Calculated properties

Crystal	System	Method	Remark	E_th (thermochemical, 0 K) [eV]
the gas-phase dissociative electron attachment e⁻ + PhPO3H2 → C6H6O3P (SMILES [O]P(=O)(O)c1ccccc1) + H⁻	parent molecule: phenylphosphonic acid	r2SCAN-D4//ωB97X-D3(BJ)	not checked against measurements	3.73
F atom elimination from CuHF upon gas-phase electron capture to leave the CuH⁻ anion	-	CCSD(T)//ωB97X-D3(BJ)	not checked against measurements	2.92